Calculated properties

Q: What does band alignment (HSE06, as a correction to r2SCAN) give for the (001) surface plane of H-type La2Si2O7 (against: SiC)?
A: The barrier for electrons from cubic SiC by HSE06 is 3.41 eV, the barrier for holes from cubic SiC by HSE06 is 0.94 eV and the limiting barrier from cubic SiC by HSE06 at the most stable face is 0.94 eV.

Task: estimate the band alignment (HSE06, as a correction to r2SCAN) result for the (100) surface of Ca2YGa3HfSi2O14 (C2) (against: SiC).
Answer: barrier for electrons from cubic SiC by HSE06 2.05 eV, barrier for holes from cubic SiC by HSE06 1.54 eV and limiting barrier from cubic SiC by HSE06 at the most stable face 1.54 eV

Task: estimate the band alignment (HSE06, as a correction to r2SCAN) result for the (001) surface plane of double perovskite Ca2GaTaO6 (against: SiC) (remark: from the mean of two faces 2.0 eV apart; about 1.8 eV less on a face of like energy).
Answer: barrier for electrons from cubic SiC by HSE06 3.75 eV

Task: estimate the band alignment (HSE06, as a correction to r2SCAN) result for the (11-20) surface plane of MgZrO3 (R3c) (against: SiC).
Answer: barrier for electrons from cubic SiC by HSE06 2.65 eV, barrier for holes from cubic SiC by HSE06 1.64 eV and limiting barrier from cubic SiC by HSE06 at the most stable face 1.64 eV

Q: What does band alignment (HSE06, as a correction to r2SCAN) give for the (010) surface plane of GdTaO4 (P2/c) (against: SiC)?
A: The barrier for electrons from cubic SiC by HSE06 is 1.46 eV, the barrier for holes from cubic SiC by HSE06 is 1.97 eV and the limiting barrier from cubic SiC by HSE06 at the most stable face is 1.46 eV.

Q: What does band alignment (HSE06, as a correction to r2SCAN) give for the (211) surface plane of pyrochlore Gd2Hf2O7 (against: SiC) (remark: a learned potential puts a cut that couldn't be used 0.49 J/m² lower)?
A: The barrier for electrons from cubic SiC by HSE06 is 2.72 eV, the barrier for holes from cubic SiC by HSE06 is 0.06 eV and the limiting barrier from cubic SiC by HSE06 at the most stable face is 0.06 eV.

Task: estimate the band alignment (HSE06, as a correction to r2SCAN) result for the (010) surface of M'-YTaO4 (P2/c) (against: SiC).
Answer: barrier for electrons from cubic SiC by HSE06 1.35 eV, barrier for holes from cubic SiC by HSE06 2.11 eV and limiting barrier from cubic SiC by HSE06 at the most stable face 1.35 eV

Task: estimate the band alignment (HSE06, as a correction to r2SCAN) result for the (110) surface plane of CaAlTaO5 (P21/c) (against: SiC) (remark: about 0.8 eV less on a face of like energy).
Answer: barrier for electrons from cubic SiC by HSE06 2.19 eV

Q: What does band alignment (HSE06, as a correction to r2SCAN) give for the (30-1) surface plane of YSc3O6 (P21/m)?
A: The barrier for electrons from cubic SiC by HSE06 is 1.22 eV, the barrier for holes from cubic SiC by HSE06 is 0.82 eV and the limiting barrier from cubic SiC by HSE06 at the most stable face is 0.82 eV.

Q: What does band alignment (HSE06, as a correction to r2SCAN) give for the (11-20) surface plane of ScGaO3 (P63cm)?
A: The barrier for electrons from cubic SiC by HSE06 is 1.89 eV, the barrier for holes from cubic SiC by HSE06 is 0.87 eV and the limiting barrier from cubic SiC by HSE06 at the most stable face is 0.87 eV.